Simulation summary

Within PBE+D3(BJ), a freestanding sheet of MoSTe (2L, parallel, top-layer S over bottom-layer Te) (remark: doubtful) is found to have an ionization potential (IP) of 3.30 eV.

Within WC, Li2O3Se (space group Cc) (remark: doubtful: it includes the strain energy of another functional's geometry) is found to have a formation energy from the elements of -1.53 eV atom⁻¹. In the lab, Li2O3Se (phase not stated) shows a formation enthalpy of -1031.8 kJ/mol (298 K, solution calorimetry).

Li2NbO6Ta (space group R3) was studied in SevenNet-0 (machine-learned potential), where its mean atomic volume equals 11.0 A^3/atom.

Within PET-OMat-S (machine-learned potential), In4Ga2Sb3As3 (space group P-4m2) (1 + 1 superlattice) is found to have a GH of 22.92 GPa, a VRH-averaged elastic modulus E of 58.66 GPa, a νH of 0.280, an empirically estimated Vickers hardness of 3.461 GPa, a longitudinal wave speed cL in a polycrystal of 3.752 km s⁻¹ and a transverse elastic wave velocity in the polycrystal of 2.075 km s⁻¹.

Within GGA-PBE, AlCoCuMn (space group P4mm) (remark: not the ground state) is found to have a mean atomic volume of 12.6 A^3/atom.

Within MACE-MPA-0 (machine-learned potential), KLaO6Ti2 (space group P4/mmm) is found to have a mean atomic volume of 12.2 A^3/atom.

GeSiTiV (space group Pmmn) (1/1 SL) was studied in GGA-PBE (remark: doubtful: it includes the strain energy of another functional's geometry), where its formation energy from the elements equals -0.35 eV atom⁻¹.

A freestanding sheet of BiSbTe3 (two monolayers stacked with a 180° twist, tellurium above antimony) was studied in LDA, where its electron affinity (EA) equals 4.64 eV.